Sr<sub>2</sub>Pt<sub>4</sub>Ga<sub>3</sub>Sn (P-4m2); mBEEF; density of states N(E) averaged over approximately E<sub>F</sub> ± 0.4 eV: 0.458 states/eV per atom
BaMg<sub>2</sub>LaCo (P4/mmm); r²SCAN+SOC; density of states N(E) averaged over approximately E<sub>F</sub> ± 0.4 eV: 0.680 states/eV per atom
Ta3ReSe8 (Imm2), neutral Re-on-Ta antisite (site 2 of 2), 24-atom cell; LDA (remark: doubtful: the average over energy may be far from the value at the Fermi level itself, and can even change the other way); density of states N(E) averaged over approximately E<sub>F</sub> ± 0.4 eV: 0.197 states/eV per atom
Ti<sub>2</sub>Pt<sub>2</sub>Se<sub>5</sub>Te<sub>3</sub> (P3m1), neutral V<sub>Se</sub> center (site 4 of 5), 36-atom host supercell; LDA; density of states N(E) averaged over approximately E<sub>F</sub> ± 0.4 eV: 0.599 states/eV per atom; total spin magnetic moment of the cell: 0.002 μ_B; largest local spin magnetic moment μ<sub>spin</sub>: 0.001 μ_B
Sc4PAsBi2 (P2/m), neutral Bi-on-P antisite, 32-atom cell; HSE06; density of states N(E) averaged over approximately E<sub>F</sub> ± 0.4 eV: 0.189 states/eV per atom
ZrMnPt2 (P4/mmm), neutral C interstitial, 32-atom cell; PBEsol; density of states N(E) averaged over approximately E<sub>F</sub> ± 0.4 eV: 0.592 states/eV per atom; spin polarization around the Fermi energy: -56.02 %; total spin magnetic moment of the cell: 20.68 μ_B; largest local spin magnetic moment μ<sub>spin</sub>: 2.899 μ_B
Sc<sub>2</sub>SeS (P6<sub>3</sub>/mmc), (11-20) surface, 5.5 Å thick layer; LDA; density of states N(E) averaged over approximately E<sub>F</sub> ± 0.4 eV: 0.625 states/eV per atom
MgSnIn<sub>4</sub>Se<sub>8</sub> (R3m), neutral V<sub>In</sub> center (6-fold site), 28-atom host supercell; r2SCAN; density of states N(E) averaged over approximately E<sub>F</sub> ± 0.4 eV: 0.136 states/eV per atom
Ti<sub>2</sub>MnTe<sub>6</sub>, Cl<sub>Te</sub> center (next to 2 Mn and 1 Ti) in a sheet, site fraction 1/18; HSE06; density of states N(E) averaged over approximately E<sub>F</sub> ± 0.4 eV: 0.184 states/eV per atom; spin polarization around the Fermi energy: 36.48 %; total spin magnetic moment of the cell: 11.73 μ_B; largest local spin magnetic moment μ<sub>spin</sub>: 4.270 μ_B
LaYP<sub>2</sub> (R-3m), Se<sub>P</sub> center, Se doping level: 25%; r²SCAN-L; density of states N(E) averaged over approximately E<sub>F</sub> ± 0.4 eV: 0.264 states/eV per atom
V9Te7Se (P1); LDA (remark: doubtful: the cells may differ in a second way, such as a distortion that only some of them made, so their differences needn't come from the stated change); density of states N(E) averaged over approximately E<sub>F</sub> ± 0.4 eV: 0.707 states/eV per atom
CsPdTe (C2/m), neutral V<sub>Cs</sub> center, 36-atom host supercell; v2-sregTM; density of states N(E) averaged over approximately E<sub>F</sub> ± 0.4 eV: 0.446 states/eV per atom
B8 aluminum arsenide, Hg<sub>Al</sub> center, site fraction 1/18; MVS; density of states N(E) averaged over approximately E<sub>F</sub> ± 0.4 eV: 0.172 states/eV per atom
Zr<sub>6</sub>FeAl<sub>2</sub> (P-62m), neutral Fe<sub>Al</sub> center, 27-atom host supercell; HSE06; density of states N(E) averaged over approximately E<sub>F</sub> ± 0.4 eV: 0.817 states/eV per atom
Mg3La4Ag (P4/mmm), neutral Ag vacancy, 32-atom cell; PBEsol; density of states N(E) averaged over approximately E<sub>F</sub> ± 0.4 eV: 1.079 states/eV per atom
Ti<sub>2</sub>TaNbC<sub>4</sub> (Pmmm), neutral Nb<sub>Ta</sub> center, 32-atom host supercell; HSE03; density of states N(E) averaged over approximately E<sub>F</sub> ± 0.4 eV: 0.225 states/eV per atom
CaMgInZn<sub>4</sub> (I-4m2); SCAN; density of states N(E) averaged over approximately E<sub>F</sub> ± 0.4 eV: 0.334 states/eV per atom
Zr<sub>3</sub>Hf<sub>3</sub>GeSi<sub>2</sub> (P-62m); MS-B86bl; density of states N(E) averaged over approximately E<sub>F</sub> ± 0.4 eV: 0.634 states/eV per atom
FeNi<sub>5</sub>B<sub>6</sub> (Amm2); LDA; density of states N(E) averaged over approximately E<sub>F</sub> ± 0.4 eV: 0.384 states/eV per atom; spin polarization around the Fermi energy: -10.28 %; largest local spin magnetic moment μ<sub>spin</sub>: 0.932 μ_B
La<sub>8</sub>Ge<sub>5</sub>Sb (I-4), neutral La<sub>i</sub> center, 28-atom host supercell; vdW-DF2; density of states N(E) averaged over approximately E<sub>F</sub> ± 0.4 eV: 0.733 states/eV per atom
Ca<sub>4</sub>Rh<sub>3</sub>H<sub>12</sub> (Im-3m), F<sub>H</sub> center (1-fold site), site fraction 1/24; rMS-RPBEl (remark: doubtful); density of states N(E) averaged over approximately E<sub>F</sub> ± 0.4 eV: 0.139 states/eV per atom
CuGa<sub>4</sub>Al (I4/mcm), neutral V<sub>Cu</sub> center, 24-atom host supercell; PBEsol; density of states N(E) averaged over approximately E<sub>F</sub> ± 0.4 eV: 0.332 states/eV per atom
Zr<sub>6</sub>N (C2/m), C<sub>N</sub> center, site fraction 1/4; HSE06; density of states N(E) averaged over approximately E<sub>F</sub> ± 0.4 eV: 0.579 states/eV per atom
Sc<sub>3</sub>Hf<sub>5</sub>P<sub>8</sub> (R-3m), Cl<sub>P</sub> center (next to 4 Hf and 2 Sc), Cl doping level: 12.5%; PBEsol+SOC; density of states N(E) averaged over approximately E<sub>F</sub> ± 0.4 eV: 0.334 states/eV per atom